La2ScPd2 [P4/mbm] was studied in r²SCAN, where its calculated band gap equals 0.0 eV. Within GW (G0W0@r2SCAN), BaCoTeO6 [C2] is found to have a calculated band gap of 2.0 eV.